DFT results

| crystal | case | functional | remark | core-level W 4f7/2 binding energy (from the Fermi level, calibrated to one measured line) [eV] | core-level W 4f7/2 binding-energy shift (relative to the substrate's own line) [eV] |
|---|---|---|---|---|---|
| pristine W(110) | surface W atom (bonded to 10 W, and to Ti of the adsorbate; level with the adsorbate-free surface's top heavy atom; one of 2 alike) beside the adsorbed product of the step TiCl2* → TiCl* + Cl* (earlier: TiCl4 dissociates at its bond to Cl, then the fragment gives Cl to the face), surface coverage 0.88 nm⁻² | PBEsol ΔSCF on r2SCAN+rVV10 geometries | its lab check passed, but had no case like this; the product may have lower forms | 30.93 | -0.46 |